Computed values

- an isolated pair of neutral Y and Te atoms, lowest electronic state found, head-on collision, by centre-of-mass energy: scalar-relativistic Hartree-Fock (remark: not checked against measurements) distance of closest approach (at 1000 eV) 0.704 Å, distance of closest approach (at 3000 eV) 0.4963 Å
- 2×1-reconstructed clean Si(001), reaction GeH4(g) → GeH3* + H* (dissociative adsorption; GeH3 goes to the Ge atom and H to the Si atom) at neighbouring atoms of two dimers in one row (bare Si and bare Ge), 2.36 nm² simulation cell: HSE06-D3(BJ)//r2SCAN+rVV10 (remark: r2SCAN+rVV10 missed its lab check on barriers; a state with two lone dangling bonds may have a lower, spin-polarized form) activation barrier (from the adsorbed state) 0.62 eV, transition-state energy (relative to the separated reactants) 0.04 eV, reverse barrier 2.00 eV, overall barrier (largest rise from any state to a later one) 0.62 eV
- oxidative addition reaction MoCl₄ + SiH₄ → MoH(SiH₃)Cl₄ in the gas phase: transition-state theory with Eckart tunneling on CCSD(T)//ωB97X-D3(BJ) (remark: the same calculation in ωB97M-V missed its lab check on rates; part of the path wasn't followed, so the barrier may be higher; needs a change of spin, so may be far slower; may be far slower at low pressure; a path in another spin may be far faster; its basis overbinds saddles with such heavy atoms, so the barrier is probably too low) log10 of the rate constant in cm³ molecule⁻¹ s⁻¹ (100 °C, singlet path, high-pressure limit) -30.3, log10 of the rate constant in cm³ molecule⁻¹ s⁻¹ (200 °C, singlet path, high-pressure limit) -26.8, log10 of the rate constant in cm³ molecule⁻¹ s⁻¹ (300 °C, singlet path, high-pressure limit) -24.4, log10 of the rate constant in cm³ molecule⁻¹ s⁻¹ (400 °C, singlet path, high-pressure limit) -22.7
- clean TiC (100) facet, reaction MoO2Cl2 → MoO2Cl* + Cl*, 1.21 nm² periodic slab model: RPBE//r2SCAN+rVV10 (remark: not checked against measurements) reaction energy (from the separated reactants to the adsorbed products) -0.88 eV
- MFM capacitor at V = 0 (film: Pca21 Hf₀.₅Zr₀.₅O₂ (001), both electrodes: Mo (110)), 8 cation planes thick, ordered alloy, bcc Mo strained to fit the film, abrupt single-domain model, polarization counted from cubic fluorite, with 1/2 O removed for each outermost cation at its top interface, at the bottom electrode: RPBE on r2SCAN+rVV10 geometries (remark: the same calculation in r2SCAN+rVV10 missed its lab check; includes any change in the interface's bonding) change in the electron barrier on polarization switching (pointing away from the electrode minus toward it) 0.12 eV
- the reaction H2O* → OH* + H* on Ru(10-11): rev-vdW-DF2 (remark: this method missed its lab check) activation barrier from the adsorbed reactant 0.63 eV, energy of the transition state relative to the gas-phase reactant -0.02 eV
- a-InGaZnO (In:Ga:Zn = 1:3:6), Ga atom (with a share of the trapped electrons; neighbours O at 1.84, 1.90 and 1.90 Å; nearest metal Ga at 2.34 Å; 2.94 Å from the defect) at interstitial H (charge -1; as a hydroxyl; nearest metals Ga at 2.4 Å, Zn at 2.5 Å, Zn at 2.6 Å, Zn at 2.7 Å and Ga at 2.9 Å): LAK ΔSCF on r2SCAN geometries (remark: not checked against measurements; a learned potential made the glass; metals trap two of the electrons, and in HSE06 such forms are almost never as stable as charge +1; includes a lasting rearrangement of the glass; without the cell's charged background, about 0.2 eV higher per unit of positive charge) core-level Ga 2p binding-energy shift (relative to its element's mean in the defect-free film) -0.35 eV
- amorphous Si:H at 10 at.% H concentration (cell composition H₁₂Si₁₀₈), reaction Si-Si + HF → Si-F + H-Si of one molecule with one Si-Si bond, at one 2.43 Å bond picked for a low product, with the attacked Si bonded to 4 Si, and the leaving Si to 4 Si at angles of 62°, 91° and 119° to the bond: rev-vdW-DF2 on r2SCAN+rVV10 geometries (remark: not checked against measurements; a learned potential made the glass; some cells of the glass have a lower form) energy of the molecule beside the bond before it reacts (relative to the free gas and the empty glass) 0.00 eV